r²SCAN run on AlRh (Pm-3m), Mg impurity, chemical-potential range limited by precipitation of the pure elements or by vacancies forming spontaneously, without other compounds as competing phases (remark: this method missed its lab check; this route is in doubt) finished: equilibrium activation energy of diffusion by Rh vacancies, from its most stable site (Rh-rich) = 9.61 eV, equilibrium activation energy of diffusion by Rh vacancies, from its most stable site (Al-rich) = 4.26 eV